First-principles data

revTPSS predicts that ordered Zr0.5Ti0.5TaSi [P4mm] has a volume of 17 Å³/atom.

PET-OMAD-S (machine-learned potential) gives Ti4N3 [Cmmm] a volume of 10 Å³/atom.

DFT-r2SCAN predicts that Ni3CoSi8 [Pm-3m] (-1.5% uniaxial strain along [110]) has a density of 5.012 g/cm³, an avg. NN distance r_NN of 2.299 Å, a shortest center-to-vertex distance in the Si coordination polyhedron of 2.290 Å, a longest Si bond length in the first coordination shell of 2.324 Å and a ⟨ε_⊥⟩ of 0.447 %.

DFT-PBEsol gives SnZnCu2Se2S2 [Pmn2_1] an E_form of -0.4 eV atom⁻¹.

PBEsol on HSE06 bands + spin-orbit coupling predicts that tetragonal PbTiO3 [P4mm] has an isotropically averaged hole mobility (T = 300 K) of 61.66 cm²/Vs, a hole mobility perpendicular to the c axis at room temperature of 77.06 cm²/Vs, a hole mobility along the c axis at room temperature of 30.88 cm²/Vs, a hole mobility along the stress direction at room temperature of 77.06 cm²/Vs and an average hole mobility perpendicular to the stress at room temperature of 53.97 cm²/Vs.

PET-OMat-S (machine-learned potential) gives ordered Hg0.5Cd0.5S0.5Se0.5 [P6_3mc] an elastic stiffness c44 of 12.96 GPa, a VRH Poisson's ratio of 0.354, a longitudinal wave velocity of the polycrystalline aggregate of 3.272 km/s, a v_t (polycrystal) of 1.554 km/s and a Θ_D (elastic) of 170.5 K.

SCAN gives As4SeS3Br4 [Cm] (remark: doubtful: it includes the strain energy of another functional's geometry) an E_form of -0.4 eV atom⁻¹.

DFT-HSE06 gives WHfSe4 [C2/m] an electronic DOS in a window of about ±0.2 eV centered on the Fermi energy of 0.428 states/eV per atom.

HSE12 predicts that Pb2GaFe3 [P6/mmm] has a volume of 20 Å³/atom.

MACE-MPA-0 (machine-learned potential) predicts that Co4AgTi [F-43m] has a G_VRH of 70.77 GPa, a Hill-averaged Young's modulus of 187.3 GPa, an elastic stiffness c11 of 253.3 GPa, an elastic stiffness c12 of 138.0 GPa, an elastic stiffness c44 of 81.19 GPa and a VRH Poisson's ratio of 0.323.

DFT (LDA) predicts that GaInBSb3 [Cc] has a calculated band-gap energy of 0.4 eV.

DFT-PBEsol gives MnCaF6 [R-3] (+1.5% biaxial strain in the (0001) plane, other dimensions held) a net magnetic moment μ of 0.4 μB per atom.